When intermetallic Y2CuIn [P4/mmm] is calculated with r2SCAN meta-GGA, the N(E) within ~0.2 eV of E_F is 0.678 states/eV per atom, the unscreened plasma energy averaged over polarisation directions is 3.975 eV, the Drude plasma frequency for light polarized in the basal plane is 4.073 eV, the Drude plasma energy ħω_p along the c axis is 3.771 eV, the directionally averaged resistivity–mean free path product is 15.53 10⁻¹⁶ Ω m² and the basal-plane ρλ is 14.81 10⁻¹⁶ Ω m².
We ran r2SCAN meta-GGA on intermetallic Sc2NiGa [P4/mmm] and found that its N(E) within ~0.2 eV of E_F is 0.579 states/eV per atom, its average Fermi velocity is 4.094 10⁵ m/s, its unscreened plasma energy averaged over polarisation directions is 4.170 eV, its Drude plasma frequency for light polarized in the basal plane is 4.519 eV, its directionally averaged resistivity–mean free path product is 13.62 10⁻¹⁶ Ω m² and its basal-plane ρλ is 11.85 10⁻¹⁶ Ω m².
When MoRh2 [Immm] is calculated with r2SCAN meta-GGA, the N(E) within ~0.2 eV of E_F is 1.026 states/eV per atom and the average Fermi velocity is 4.023 10⁵ m/s.
When PtRh3 [P4/mmm] (on the lattice of PtAu3) is calculated with HISS, the N(E) within ~0.2 eV of E_F is 1.070 states/eV per atom and the average Fermi velocity is 4.743 10⁵ m/s.
We ran TM on intermetallic Pd2Fe7 [P-31m] (on the lattice of Co2Fe7) and found that its N(E) within ~0.2 eV of E_F is 1.075 states/eV per atom, its spin polarization near the Fermi level is 11.01 % and its maximum local spin moment is 1.946 Bohr magnetons.
We ran mBEEF on ordered Sn0.5Ge0.25Si0.25 [Pmm2] and found that its N(E) within ~0.2 eV of E_F is 0.026 states/eV per atom.
When L10 VPt is calculated with HSE06 hybrid DFT, the N(E) within ~0.2 eV of E_F is 0.418 states/eV per atom and the average Fermi velocity is 7.054 10⁵ m/s.
When D022 NbPd3 [I4/mmm] is calculated with r2SCAN meta-GGA, the N(E) within ~0.2 eV of E_F is 0.453 states/eV per atom and the average Fermi velocity is 4.745 10⁵ m/s.
We ran r²SCAN+SOC on intermetallic ZrPd3 [I4/mmm] (on the lattice of TaPd3) and found that its N(E) within ~0.2 eV of E_F is 0.345 states/eV per atom and its average Fermi velocity is 5.269 10⁵ m/s.
We ran HSE06 hybrid DFT on BaAu3Ga [I4mm] (on the lattice of BaAu3Si) and found that its N(E) within ~0.2 eV of E_F is 0.412 states/eV per atom.
When Hf4PdZn [Cmmm] is calculated with HSE06 hybrid DFT, the N(E) within ~0.2 eV of E_F is 0.316 states/eV per atom.
We ran optB88-vdW on HfTiGe2 [R-3m] and found that its N(E) within ~0.2 eV of E_F is 0.293 states/eV per atom and its average Fermi velocity is 3.859 10⁵ m/s.
We ran mBEEF on La2PtSe (lanthanum platinum selenide) [P4/mmm] and found that its N(E) within ~0.2 eV of E_F is 0.944 states/eV per atom and its average Fermi velocity is 4.183 10⁵ m/s.
We ran AM05 on La2Sc3P4As [Imm2] (+1.6% biaxial strain in the (010) plane) and found that its N(E) within ~0.2 eV of E_F is 0.126 states/eV per atom.
We ran vdW-DF-cx on Sn2SiC [P3m1] (remark: doubtful) and found that its N(E) within ~0.2 eV of E_F is 0.403 states/eV per atom.
When intermetallic MoCd4 [Im-3m] is calculated with HSE06 hybrid DFT, the N(E) within ~0.2 eV of E_F is 0.281 states/eV per atom, the spin polarization near the Fermi level is -91.11 %, the VRH shear modulus G is 19.34 GPa, the Young's modulus (Voigt–Reuss–Hill average) is 50.12 GPa, the elastic stiffness c11 is 51.99 GPa and the elastic stiffness c12 is 35.41 GPa.